Simulation summary

At the DFT (LDA) level, Al₄MgO₈Zn (F-43m) (remark: doubtful) shows a harmonic mean of the directional hole effective masses of 1.061 m0. According to DFT-PBEsol, the neutral Zr vacancy (V_Zr) in anatase-type O₂Zr (30-atom host supercell) has a total spin magnetic moment of the cell of 4.001 μB and a maximum atom-resolved spin moment of 0.529 μB. At the PBEsol+D3(BJ) level, the (11-20) surface of AsF₆Rb (R-3) (film 11.4 angstroms in thickness) shows a conduction band minimum below the vacuum level of 3.82 eV. At the DFT-PBEsol level, the (10-10) surface of anti-NiAs-type NNb (film 10.3 angstroms in thickness) shows a work function Φ of 3.73 eV. Measurements on NNb (phase not stated) find a work function of 3.92 eV. According to DFT-PBEsol, the neutral Si vacancy (V_Si) (site 4 of 5) in Si₅Sn (P3m1) (24-atom host supercell) has a mean outward displacement of first-shell atoms from the defect site of -0.494 Å and a maximum change in position of a host atom of 1.368 Å. According to r2SCAN+D4, Cd₂GaNa (F-43m) has a formation energy of -0.01 eV/atom. At the DFT (LDA) level, the (11-20) surface of ordered Cd₀.₈Hg₀.₂S (R3m) (film 6.3 angstroms in thickness) (remark: doubtful: it includes the strain energy of another functional's geometry) shows an E_surf of 0.51 J/m^2. According to DFT-PBE, HfTi5N6 (C2/m) has a mean density of states in a window of roughly ±0.4 eV centred on EF of 0.410 states/eV per atom. At the DFT-r2SCAN level, Mg₂O₇Zn₅ (R3m) shows a unit cell dimension a of 3.223 Å and a unit cell dimension c of 55.16 Å. According to MACE-MPA-0 (machine-learned potential), the (11-20) surface of InAlN2 (P3m1) (6.7 Å film) has an E_surf of 1.32 J/m^2. At the DFT-r2SCAN level, neutral H at an interstitial site (Hᵢ) in ReO3-type F₃Sc (32-atom host supercell, Sc-rich regime) shows a formation enthalpy of 2.27 eV. According to DFT (LDA), rock-salt GaN (Fm-3m) (remark: doubtful) has a direction-averaged optical dielectric constant of 8.374 and a mean long-wavelength refractive index of 2.894. Measurements on GaN (wurtzite, P63mc) find an electronic permittivity of 5.35 (high-frequency) and a refractive index of 2.6 (at 360 nm, near band-gap wavelength). According to DFT-r2SCAN, the neutral N vacancy (V_N) (next to 2 Al, 2 In and 2 Sc) in Al₃InN₆Sc₂ (Cm) (36-atom simulation cell, with respect to the elemental phases) has a formation enthalpy of 3.37 eV. At the DFT-PBE level, a Cl-on-Se substitution (Cl_Se) (site 2 of 3) in CdSe₃TeZn₃ (Pmm2) (site fraction 1/12) shows a unit cell dimension a of 4.239 Å, a lattice constant b of 4.231 Å, a unit cell dimension c of 12.02 Å, an average nearest-neighbor distance at the 4-coordinate dopant site of 2.763 Å and a relative change in mean atomic volume of 1.587 %. According to LDA (VWN), the (0001) surface of hcp Ru (P6₃/mmc) (film 17.0 angstroms in thickness) (remark: doubtful: it includes the strain energy of another functional's geometry) has an E_surf of 3.20 J/m^2. At the HSE06@PBE level, the (11-20) surface of ferroelectric LiNbO₃ (R3c) (film 5.1 angstroms in thickness) shows a calculated electronic band gap of 5.50 eV. Experiment gives bulk LiNbO3 (R3c) a band gap of 4.0 eV (approximate value). At the rev-vdW-DF2 level, a 2D slab of GeSb₂SeTe₃ (R3m) (1 layer thick) (remark: doubtful) shows an ionization potential (IP) of 5.25 eV. According to DFT-r2SCAN, a neutral O vacancy (site 2 of 4) in Al2SiO5 (Pnnm) (32-atom cell) (remark: doubtful: the result may have an error that comes from the set-up or the analysis) has a mean outward displacement of first-shell atoms from the defect site of -0.306 Å. At the BLYP level, the (11-20) surface of ordered In₀.₅Ga₀.₅Te (R-3m) (film 4.2 angstroms in thickness) (remark: doubtful: it includes the strain energy of another functional's geometry) shows an E_surf of -0.23 J/m^2. At the EAM (force field) level, the (110) surface of CoCu₂ (C2/m) (film 9.4 angstroms in thickness) shows an E_surf of 1.98 J/m^2. At the r2SCAN+D3(BJ) level, the (100) surface of HgMgTe₃Zn (Imm2) (film 11.2 angstroms in thickness) shows a conduction band minimum below the vacuum level of 3.85 eV. At the DFT-PBE level, the (001) surface of CN₂Nb₂Ta (Immm) (film 4.7 angstroms in thickness) (remark: doubtful) shows a mean density of states in a window of roughly ±0.2 eV centred on EF of 0.483 states/eV per atom. According to DFT-PBEsol, a P-on-Ge substitution (P_Ge) in ordered Ge₀.₂₅Si₀.₇₅ (Fmm2) (site fraction 1/8) has an energy of substitution of 0.05 eV. At the DFT-r2SCAN level, the (010) surface of ordered Sn₀.₅Si₀.₅O₂ (Cmmm) (film 6.5 angstroms in thickness) shows an ionization potential (IP) of 7.88 eV. At the DFT-PBEsol level, the (10-10) surface of C₃NbTa₂ (P-3m1) (film 10.9 angstroms in thickness) shows a mean density of states in a window of roughly ±0.2 eV centred on EF of 0.410 states/eV per atom. At the PET-MAD-S 1.6 (machine-learned potential) level, In3GaSb4 (P-43m) shows a cell volume per atom of 33.4 Å^3/atom. According to HSE06@PBE, orthorhombic GeS has a calculated electronic band gap of 1.70 eV. As measured, it has a band gap of 1.8 eV (300 K). According to rev-vdW-DF2, PtSSe₃Ti (C2/m) has a formation energy of -0.77 eV/atom. According to PBEsol+D3(BJ), the (010) surface of Ag₂CuSn (P2₁/m) (film 7.0 angstroms in thickness) has a mean density of states in a window of roughly ±0.2 eV centred on EF of 0.369 states/eV per atom. At the DFT-PBEsol level, the (0001) surface of O₃Y₂ (R-3c) (film 12.5 angstroms in thickness) shows an average nearest-neighbor distance of 2.171 Å, a slab thickness between the outermost nuclei of 11.10 Å and a minimum interatomic distance of 2.053 Å. At the DFT-r2SCAN level, the (11-20) surface of BCLi (P6₃/mmc) (film 8.2 angstroms in thickness) (remark: doubtful: it includes the strain energy of another functional's geometry) shows an E_surf of 2.83 J/m^2. At the DFT-PBE level, a Ru-on-Ga substitution (Ru_Ga) (site 1 of 3) in ordered In₀.₅Ga₀.₅P (P3m1) (site fraction 1/9) (remark: doubtful) shows a total spin magnetic moment of the cell of 0.334 μB and a maximum atom-resolved spin moment of 0.158 μB.